Calculated properties

compound, case, method, remark, log10(ν / s⁻¹) of the reaction out of the adsorbed state at 250 °C, "log10 of the first-order rate constant for reaction of the adsorbed species, in s⁻¹, at 250 °C"
a-HfO2 (6.7 OH/nm²), "reaction O-[C3H9Si]* + ZrCp(NMe2)3 → O-Zr(C5H5)(NMe2)2* + [C3H9Si]NMe2 (ZrCp(NMe2)3 = (cyclopentadienyl)tris(dimethylamido)zirconium) at a full inhibitor layer of (dimethylamino)trimethylsilane (bound by SiMe3(NMe2) + H* → SiC3H9* + C2H7N; 2.5 per nm²), 10 Pa gas pressure, 1.19 nm² cell", transition-state theory on r2SCAN+rVV10, "not checked against measurements; a higher saddle may lie on the way; from a constrained structure, not a true saddle; one patch of a glass that a learned potential made; with estimated vibrations", 9.7, -17.9